Calculated properties

formula	symmetry	case	method	result	experiment
t-Te	-	-	PBE+D3(BJ)	Voigt–Reuss–Hill shear modulus 23.68 GPa; Young's modulus E in the Hill approximation 58.25 GPa; energy per atom referenced to the P3121 structure 0.00 meV/atom; νH 0.230	shear modulus = 15.7 GPa (291 K), Young's modulus = 41.369 GPa, Poisson's ratio = 0.33 (hexagonal)
Ga2NAs	#115	in the unit cell of Ga2NP	PET-OMat-S (machine-learned potential)	Voigt–Reuss–Hill shear modulus 58.80 GPa; Young's modulus E in the Hill approximation 152.0 GPa; elastic stiffness c11 238.0 GPa; elastic stiffness c12 42.84 GPa; elastic stiffness c13 89.71 GPa; elastic stiffness c33 178.5 GPa	-
Li2TaSbO6	#83	-	PET-OMat-S (machine-learned potential)	Voigt–Reuss–Hill shear modulus 97.99 GPa; Young's modulus E in the Hill approximation 241.7 GPa; elastic stiffness c11 244.0 GPa; elastic stiffness c12 120.9 GPa; elastic stiffness c13 50.81 GPa; elastic stiffness c33 443.5 GPa	-
IrRhNiAl3	P4mm	-	PET-OMat-S (machine-learned potential)	Voigt–Reuss–Hill shear modulus 86.07 GPa; Young's modulus E in the Hill approximation 224.3 GPa; elastic stiffness c11 287.1 GPa; elastic stiffness c12 126.2 GPa; elastic stiffness c13 161.8 GPa; elastic stiffness c33 237.5 GPa	-
LuScMn2O6	#164	-	PET-OMat-S (machine-learned potential)	Voigt–Reuss–Hill shear modulus 69.08 GPa; Young's modulus E in the Hill approximation 182.2 GPa; elastic stiffness c11 240.2 GPa; elastic stiffness c12 136.6 GPa; elastic stiffness c13 126.2 GPa; elastic stiffness c33 253.3 GPa	-
Fe3PtCo4	#123	-	EAM (force field)	Voigt–Reuss–Hill shear modulus 76.70 GPa; Young's modulus E in the Hill approximation 205.7 GPa; elastic stiffness c11 261.3 GPa; elastic stiffness c12 193.8 GPa; elastic stiffness c13 194.2 GPa; elastic stiffness c33 255.5 GPa	-
FeCo2Pd4	#166	-	PET-OMat-S (machine-learned potential)	Voigt–Reuss–Hill shear modulus 68.23 GPa; Young's modulus E in the Hill approximation 179.6 GPa; elastic stiffness c11 267.1 GPa; elastic stiffness c12 122.8 GPa; elastic stiffness c13 95.03 GPa; elastic stiffness c33 301.6 GPa	-
Mn3PtNi2Sb3	#156	-	SevenNet-0 (machine-learned potential)	Voigt–Reuss–Hill shear modulus 22.19 GPa; Young's modulus E in the Hill approximation 62.13 GPa; elastic stiffness c11 133.8 GPa; elastic stiffness c12 90.05 GPa; elastic stiffness c13 87.47 GPa; elastic stiffness c33 135.4 GPa	-
In2GaSbAs2	P3m1	-	PET-MAD-S 1.6 (machine-learned potential)	Voigt–Reuss–Hill shear modulus 25.22 GPa; Young's modulus E in the Hill approximation 65.13 GPa; elastic stiffness c11 88.54 GPa; elastic stiffness c12 33.95 GPa; elastic stiffness c13 30.48 GPa; elastic stiffness c33 101.0 GPa	-
SiGe	#44	-	GGA-PBEsol	Voigt–Reuss–Hill shear modulus 55.33 GPa; Young's modulus E in the Hill approximation 135.2 GPa	-
Cr6RuIrN2	#123	-	MACE-MPA-0 (machine-learned potential)	Voigt–Reuss–Hill shear modulus 109.2 GPa; Young's modulus E in the Hill approximation 285.0 GPa; elastic stiffness c11 432.0 GPa; elastic stiffness c12 150.4 GPa; elastic stiffness c13 149.0 GPa; elastic stiffness c33 431.9 GPa	-
Pb5Zr3Hf2O15	#160	-	MACE-MPA-0 (machine-learned potential)	Voigt–Reuss–Hill shear modulus 54.56 GPa; Young's modulus E in the Hill approximation 142.7 GPa; elastic stiffness c11 227.3 GPa; elastic stiffness c12 96.46 GPa; elastic stiffness c13 76.20 GPa; elastic stiffness c33 173.5 GPa	-